When the Ag–Na complex ($\mathrm{Ag_{Zn}}$–$\mathrm{Na_{Zn}}$) in wurtzite ZnO (charge -1, spin 1/2, about Cs symmetry, nucleus: O with 4 Zn at 1.96 to 1.98 Å, 4.9 Å from the atom with the most spin, mean of 2 alike) is calculated with DD-PBE0 on HSE06 geometries (remark: sensitive to the k-mesh), the ¹⁷O isotropic hyperfine coupling constant is -2.09 MHz, the anisotropic ¹⁷O hyperfine coupling constant b (A∥ = a + 2b) is -1.47 MHz, the quadrupolar coupling constant χ of oxygen-17 is 0.44 MHz and the atomic spin population (Voronoi partitioning) is 0.007 electrons.